{"formula": "cubic ordered Sn₀.₈₇₅Ge₀.₁₂₅", "sg": "P4̄3m, No. 215", "case": "point defect Ga_Ge, 1 of 4 replaced", "xc": "GGA-PBE", "remark": "doubtful", "DOS near EF (about ±0.4 eV) [states/eV per atom]": 0.150}